DFT results

Within SOGGA11, monoclinic InGeBi (Cm) is found to have a computed bandgap of 0.0 eV.

hexagonal CsS (P-6m2) was studied in PBEsol, where its computed lowest direct band-gap energy E_dir equals 1.980 eV.

Within MACE-MPA-0+D3(BJ) (machine-learned potential), monoclinic CaCdSn3O8 (Cm) (remark: without LO-TO splitting) is found to have a top zone-centre optical mode of 606 cm^-1.

PtZnC4N4 (P42/mcm) was studied in HSE06, where its mean atomic volume equals 20 Å3/atom.

rhombohedral In5N2PAs2 (R3m) was studied in PBEsol, where its C33 equals 146.3 GPa, its C44 equals 25.17 GPa, its Voigt-Reuss-Hill Poisson ratio ν_VRH equals 0.331, its Vickers hardness H_V from an empirical formula equals 4.221 GPa, its longitudinal wave speed c_L in a polycrystal equals 4.334 km/s and its transverse wave speed c_T in a polycrystalline solid equals 2.178 km/s.

Within AM05, orthorhombic VGe2 (Fddd) (remark: doubtful: it includes the strain energy of another functional's geometry) is found to have a formation energy of -0.2 eV per atom.

Within r2SCAN, monoclinic In2BNP2 (Cm) (-2.25% strain applied along the [001] axis) is found to have a length of lattice vector a of 11.88 Å, a b-axis lattice constant of 3.629 Å, a c lattice constant of 5.176 Å, a density of 5.154 g/cc, a mean distance to the closest neighbouring atom of 1.933 Å and a minimum first-shell coordination distance d_min of In of 2.202 Å.

Within MACE-MPA-0+D3(BJ) (machine-learned potential), triclinic CF5NS2 (P-1) (at p = 2 GPa) is found to have a frequency of the lowest Γ-point optical mode (negative values denote imaginary frequencies) of 49.51 cm^-1.

Within PBEsol, Cu2GaAlSe2S2 (P1) is found to have a harmonic average of the effective mass of holes over crystal directions of 0.349 m_0, an arithmetic mean of the Voigt and Reuss shear moduli of 33.51 GPa, a Hill-averaged Young's modulus of 88.24 GPa, an ω_max(Γ) of the simulation cell of 422.2 cm^-1, an enthalpy of mixing ΔH_mix from the I-4 end members Cu2GaAlSe4 and Cu2GaAlS4 of 4.043 meV/atom and a Voigt-Reuss-Hill Poisson ratio ν_VRH of 0.317.

Within r2SCAN+D4, SrCdO2 (P3121) (remark: without LO-TO splitting) is found to have a top zone-centre optical mode of 544 cm^-1.

Within PET-MAD-S 1.6 (machine-learned potential), orthorhombic B3N2P (C222) is found to have a mean atomic volume of 8 Å3/atom.

3R-TaS2 (R3m) was studied in optPBE-vdW, where its frequency of the lowest Γ-point optical mode (negative values denote imaginary frequencies) equals 218.2 cm^-1.